DFT results

Crystal & Space group & Case & Theory & Remark & Result \\
\hline
elementary step Al(CH3)3* + Ti(CH3)Cl3* → Al(CH3)3Cl* + Ti(CH3)Cl2* on the Al-terminated (110) surface of γ-TiAl & - & - & optB88-vdW//rev-vdW-DF2 & this method puts whole depositions too far uphill & reaction energy (each species adsorbed separately) 0.58 eV \\
gaseous Ni(CO)2(PH3)⁻ & - & doublet, anion of: dicarbonyl(phosphine)nickel & ωB97X-D3(BJ) & - & zero-point energy 1.150 eV \\
OH-terminated α-cristobalite SiO2(101), 4.9 single SiOH/nm² & - & reaction O-Hf(MeCp)2(OMe)* → O-HfH(MeCp)2* + H2C=O (β-hydride elimination; following O-H* + Hf(MeCp)2Me(OMe) → O-Hf(MeCp)2(OMe)* + CH4; the grafted Hf is bonded to one O of the surface), 1.63 nm² simulation cell & r2SCAN+rVV10 & - & Bader charge of the reacting Hf atom at the transition state 2.28 e; Bader charge of the reacting C atom at the transition state 0.99 e; Bader charge of the reacting O atom at the transition state -1.23 e; Bader charge of the reacting H atom at the transition state -0.49 e \\
scandium trialuminide (Al3Sc) & - & close-packed A-step edge (square microfacet) on the (111) face, L12 structure, unreconstructed, one layer high, from the vicinal (112) surface with terraces 6.7 Å wide, lowest-energy edge termination in PBEsol at midway chemical potentials, whose least coordinated atom is Sc with 7 neighbours, with 0.33 more Sc atoms per period than the crystal and its terraces would have & LDA on rescaled PBEsol geometries & the same calculation in r2SCAN+rVV10 missed its lab check & step formation energy per period (chemical potentials midway between the pure elements' limits) 561 meV; step formation energy per length (chemical potentials midway between the pure elements' limits) 98.2 meV/Å; step formation energy per period (Al-rich, at pure Al's chemical potential) 893 meV; step formation energy per period (Sc-rich, at pure Sc's chemical potential) 229 meV \\
aqueous [FeF(OH)(H2O)4] & - & octahedral, quintet & ωB97M-V/SMD//B3LYP-D4 with no outer waters & - & Wiberg bond order from Fe to F 0.26; Wiberg bond order from Fe to hydroxide 0.33; lowest Wiberg bond order from Fe to water 0.11; highest Wiberg bond order from Fe to water 0.12 \\
bare C54-TiSi2(001) & - & surface Si atom (bonded to 2 Si and 4 Ti, and to Ga of the adsorbate; 0.1 Å below the adsorbate-free surface's top heavy atom) beside intact adsorbed GaMe3, coverage 0.64 per nm² & r2SCAN on r2SCAN+rVV10 geometries & the thin slab distorts; the surface is metastable, as it has a lower form; at best metastable, as a reacted form is lower & Bader charge of Si (ground state) -0.67 e; Bader charge of Si (with the core hole, counting its charge) -1.22 e \\
isolated Br⁰–Te⁰ atom pair & - & lowest state found, head-on (180° c.m. scattering), c.m. energies & scalar-relativistic LDA & not checked against measurements & distance of closest approach (at 1000 eV) 0.679 Å; distance of closest approach (at 3000 eV) 0.4778 Å \\
β-Ga2O3(010), hydroxylated, terminal OH 5.8 nm⁻², bridging OH 5.8 nm⁻² & - & reaction O-GaMe2* + H2O → O-GaMe(OH)* + CH4 (co-reactant's ligand exchange; following O-H* + GaMe3 → O-GaMe2* + CH4; the grafted Ga is bonded to one O and one OH of the surface), 1.37 nm² simulation cell & HSE06-D3(BJ)//r2SCAN+rVV10 & r2SCAN+rVV10 missed its lab check on barriers & activation barrier (from the adsorbed state) 0.95 eV; transition-state energy (relative to the separated reactants) 0.18 eV; reverse barrier (from the adsorbed products) 1.24 eV \\
nickel monophosphide (NiP) & #61 & geometry optimized at the r²SCAN level, axis convention a < c < b & DFT (PBEsol) & - & ballistic conductance per area (across the (111) plane) 0.312 ×10¹⁵ S/m² \\
bare Cu(111) & - & reaction Hf(MeCp)2Me(OMe) → Hf(MeCp)2(OMe)* + Me* (Hf(MeCp)2Me(OMe) = methoxo(methyl)bis(methylcyclopentadienyl)hafnium) at a full inhibitor layer of acetic acid (bound by AcOH → C2H3O2* + ½ H2; 6.7 per nm²), less one molecule per cell,, 1.48 nm² cell & rev-vdW-DF2//r2SCAN+rVV10 & not checked against measurements; an unconfirmed saddle; the inhibitors move aside, over an unknown barrier & transition-state energy (relative to the separated reactants) 1.02 eV; activation barrier (from the adsorbed state) 1.60 eV; shift of the transition-state energy by the inhibitor (inhibited less uninhibited surface, each at its best site) 1.31 eV \\
a-InGaZnO4 obtained at a quenching rate of 3 K ps⁻¹ & - & Zn atom (neighbours O at 1.97, 1.97, 2.07 and 2.14 Å; H at 1.70 Å; nearest metal Zn at 2.87 Å; 1.7 Å from the defect) at interstitial H (charge 0; as H on metal; nearest metals Zn at 1.7 Å, Zn at 1.8 Å, Ga at 2.9 Å, Zn at 3.4 Å and Zn at 3.5 Å) & DFT (r2SCAN) & a learned potential made the glass; the isotropic part lacks core polarization; this form is never the stable one in HSE06 & isotropic ⁶⁷Zn hyperfine coupling -44.0 MHz; principal ⁶⁷Zn hyperfine value (smallest in size) -26.3 MHz; principal ⁶⁷Zn hyperfine value (middle in size) -42.8 MHz; principal ⁶⁷Zn hyperfine value (largest in size) -62.8 MHz \\
elemental silicon (Si) & #227 & sheared along [11-2] on the (111) plane with hydrostatic pressure held at 4 GPa, remaining stresses relaxed, stress and strain referenced to the hydrostatically compressed crystal & DFT (PBEsol) & not checked against measurements & ideal shear strength (first peak of the true stress) 5.94 GPa; engineering shear strain at the peak stress 24.5 % \\